At the hybrid DFT (HSE06) level, orthorhombic Bi2 F11 Hf1 [Ibam, No. 72] shows a computed electronic band gap E_g with SOC included of 0.00 eV.

At the hybrid DFT (HSE06) level, Au2TeSe [Cm] shows a computed electronic band gap E_g with SOC included of 0.00 eV.

According to DFT (r2SCAN), tetragonal Pt1 Ru1 Y2 [P4/mmm, No. 123] has a computed electronic band gap E_g with SOC included of 0.00 eV.

At the DFT (r2SCAN) level, rhombohedral Co2 Sn4 Zn1 [R-3m, No. 166] shows a computed electronic band gap E_g with SOC included of 0.00 eV.